{"compound": "cubic gallium phosphide", "system": "Cd_Ga–Cd_Ga pair, charge -1, spin 1/2, about C2v symmetry, nucleus: P with 3 Ga at 2.33 to 2.35 Å and 1 Cd at 2.53 Å, 3.92 Å from the atom with the most spin, mean of 2 alike", "method": "PBEsol on HSE06 geometries", "integrated spin magnetization in the atom's Voronoi volume [electrons]": 0.103}
{"compound": "gas-phase formation of SiH2F2 and HCl from SiH2ClF and HF by protonolysis", "method": "CCSD(T)//ωB97X-D3(BJ)", "enthalpy of reaction at 298 K [kJ mol⁻¹]": -52.8}
{"compound": "Al(N(CH3)2)(CH3)/Al-terminated D0₂₃-ZrAl3(110)", "method": "RPBE//rev-vdW-DF2", "remark": "the same calculation in rev-vdW-DF2 missed its lab check", "formation energy w.r.t. Al(s) + CH4(g) + NH3(g) + H2(g) [eV]": 1.82}
{"compound": "RhCl3* → RhCl2* + Cl* on Rh(111) precovered with 5.0 C2H5/nm²", "system": "supercell area of 1.01 nm²", "method": "harmonic transition-state theory on optB88-vdW//rev-vdW-DF2", "remark": "the same calculation in rev-vdW-DF2 missed its lab check on clean surfaces' barriers; an adsorbed state may be short-lived; it may split as it lands; no saddle, and the path may rise further; may be too fast, as any rise to the separated fragments isn't counted", "log10(k_f/s⁻¹) at 200 °C": 9.9, "log10(k_f/s⁻¹) at 300 °C": 10.3, "log10(k_f/s⁻¹) at 400 °C": 10.6}
{"compound": "amorphous In-Zn oxide (In:Zn = 2:1)", "system": "O atom (bonded to 2 In and 2 Zn; 3.18 Å from the defect) at an O vacancy holding two H (charge +2; as one H on metal and a hydroxyl; the missing O was bonded to 2 In and 2 Zn; nearest metals Zn at 2.2 Å, In at 2.2 Å, Zn at 2.3 Å, In at 2.6 Å and In at 2.9 Å)", "method": "HSE06 on r2SCAN geometries", "remark": "such values missed their lab check; a learned potential made the glass; includes a lasting rearrangement of the glass", "¹⁷O quadrupolar coupling constant C_Q [MHz]": 1.42}
{"compound": "Ga3AlP4", "space_group": "P-43m", "system": "Ta_Ga, alloy with ordered site occupancies", "method": "DFT-HSE06", "PL FWHM (300 K, electron capture, initial charge +1) [eV]": 0.21}
{"compound": "Si vacancy defect near the (111) Si/SiO2 interface", "system": "depth 4.9 Å in Si (interface 1), site coordinated by 4 Si", "method": "DFT-HSE06", "remark": "one site in one model; the defect moves or rebonds away from this site", "net spin polarization N↑ − N↓ in charge state -2 [Bohr magnetons]": 0.00, "d_min(Si–Si) across the vacancy, q = -2 [Å]": 2.43}
{"compound": "gas-phase dissociative ionization e⁻ + ZrF3(NMe2) → ZrF2(NMe2)⁺ + F + 2 e⁻", "method": "CCSD(T)//ωB97X-D3(BJ)", "remark": "not checked against measurements", "thermodynamic threshold (T = 0 K) [eV]": 13.37}
{"compound": "a-Si:H supercell of composition H12Si108 (hydrogen atomic fraction 10%)", "system": "reaction Si-H + CH3OH → Si-OCH3 + H2 of one molecule with one Si-H bond, single bond picked as typical, 1.49 Å, attacked Si with H/Si neighbour counts 1/3, leaving H with 1 Si neighbours", "method": "transition-state theory on r2SCAN+rVV10", "remark": "not checked against measurements; a learned potential made the glass; some cells of the glass have a lower form; may be several orders of magnitude too high; no tunnelling or back reaction", "common logarithm of the rate per bond in s⁻¹ at sorption equilibrium with 1 bar of gas at 25 °C": -24.1}
{"compound": "[WOF(OH)2(H2O)2] = [WOF(OH)3]⁻ + H2O + H⁺ in water", "method": "ωB97M-V/SMD//B3LYP-D4 with no outer waters and a literature proton hydration energy", "remark": "this method missed its lab check; the method's mean absolute error on like measurements is 4.1 log units", "−log₁₀ K_a (T = 25 °C)": -0.4, "standard reaction Gibbs energy at 25 °C [kJ mol⁻¹]": -2.4}
{"compound": "the reaction Ru(dmbd)(CO)3* → Ru(CH3C(CH)C(CH2)CH3)(CO)3* + H* on Ru(10-15) precovered with 5.9 CO per nm²", "system": "1.69 nm² cell, dmbd: 2,3-dimethylbutadiene", "method": "RPBE//rev-vdW-DF2", "remark": "the clean surface was searched harder than the layer", "difference in gas-referenced transition-state energy between the covered and clean surfaces (covered − clean) [eV]": 1.70}
{"compound": "interstitial hydrogen in amorphous indium tin zinc oxide (In:Sn:Zn = 1:1:1)", "system": "Fermi energy at E_C, chemical potential set by ½H2", "method": "DFT-r2SCAN", "remark": "a learned potential made the glass; not checked against measurements", "standard deviation of the site-dependent formation energy for the charge state q = +1 [eV]": 0.18, "intersite standard deviation of the energy of formation at charge -1 (hydride centres only at charge -1) [eV]": 0.52}
{"compound": "reactant complex of the gas-phase abstraction W((CH3)3CN)2(N(CH3)2)2 + H → W((CH3)3CN)2(CH3NCH2)(N(CH3)2) + H2", "system": "doublet spin state", "method": "ωB97X-D3(BJ)", "C-H internuclear distance for the bond broken in going from reactants to products [Å]": 1.11, "Mayer bond order of the reaction's scissile C–H bond": 0.93, "H–H distance (bond formed in the reaction) [Å]": 2.85, "bond order (Mayer) of the H-H bond created by the reaction": 0.00}
{"compound": "β-Si3N4(0001) with NH2 and NH coverages of 6.0 and 6.0 nm⁻²", "system": "band of the antisymmetric N-H stretch of hydrogen-bonded NH2 bonded to Si (one mode per cell) at the reacting site after the step N-H* + RuCp2 → N-Ru(C5H5)* + CpH, 1.5 nm² surface cell", "method": "HSE06-D3(BJ)", "remark": "such values missed their lab check in r2SCAN+rVV10; the product may have lower forms", "ν̃_harm [cm⁻¹]": 3623}
{"compound": "HfZrO4 (HZO)", "space_group": "Pc", "system": "Sc_Hf–Sc_Hf pair, polar orthorhombic phase, Hf and Zr in alternate (001) planes, charge -1, spin 1/2, about C1 symmetry, nucleus: O with 2 Zr at 2.04 to 2.14 Å and 1 Hf at 2.15 Å, 2.77 Å from the atom with the most spin", "method": "r2SCAN on HSE06 geometries", "remark": "this charge is never the stable one", "¹⁷O quadrupolar coupling constant C_Q [MHz]": 1.99, "integrated spin magnetization in the atom's Voronoi volume [electrons]": 0.026}
{"compound": "Rh interstitial in a-ZrO2", "system": "defect charge +2, energetically preferred site of each cell, arithmetic mean over cells", "method": "DFT-r2SCAN", "remark": "this method missed its lab check; a learned potential made the glass", "shortest interatomic distance from Rh [Å]": 2.02}